amorphous In-Zn-O with In:Zn = 1:1, O atom (bonded to 2 In and 2 Zn; to 1 In and 2 Zn without the defect; 3.69 Å from the defect) at interstitial H (charge +1; as a hydroxyl; nearest metals In at 2.6 Å, Zn at 2.6 Å, In at 2.6 Å, In at 2.7 Å and In at 3.2 Å) by LAK on r2SCAN geometries (remark: such values missed their lab check; a learned potential made the glass) → nuclear quadrupole coupling constant C_Q of ¹⁷O -2.15 MHz
cubic zinc-blende AlN with 16.7% of the cations substituted by Ga and 16.7% by Gd, zero external stress, random alloy modelled by one Al32Ga8Gd8N48 SQS by DFT-PBEsol (remark: not checked against measurements) → a-axis lattice constant 4.543 angstrom
amorphous Ta2O5 with a surface OH density of 4.7 nm⁻², reaction O-H* + O-Hf(C5H5)(NMe2)2* → (O)2Hf(C5H5)(NMe2)* + HNMe2 (later ligand exchange; following O-H* + HfCp(NMe2)3 → O-Hf(C5H5)(NMe2)2* + HNMe2; the grafted Hf is bonded to one O of the surface), simulation cell of area 1.27 nm² by r2SCAN+rVV10 (remark: one patch of a glass that a learned potential made; the starting surface has a lower form) → new Hf-O bond length in the product 1.94 angstrom
an extra Ar atom in amorphous Ta36Si14N50, in one cell, at the highest saddle of the easiest endless path, with nearby atoms N 2.45, N 2.46, Ta 2.52, N 2.54, N 2.56, Ta 2.58, Ta 2.64, Ta 3.09 Å away, without zero-point energy by DFT-r2SCAN (remark: not checked against measurements; the chain of hops may not join up in DFT; for H in metallic glasses such barriers are mostly above the measured ones; a learned potential made the glass) → permeation activation energy per atom relative to Ar gas 8.30 eV